tetragonal Tl$_{2}$AlH$_{5}$ in No. 123 was studied in PBEsol, where its lowest optical phonon at the zone centre (negative if imaginary) equals -117.0 cm⁻¹.
cubic Ba$_{2}$LuAuO$_{6}$ in No. 225 was studied in r2SCAN, where its lowest optical phonon at the zone centre (negative if imaginary) equals 80.38 cm⁻¹, its mean lattice thermal conductivity at 300 K equals 6.366 W/(m K) and its mean lattice thermal conductivity at 300 K with a single isotope of each element equals 6.385 W/(m K).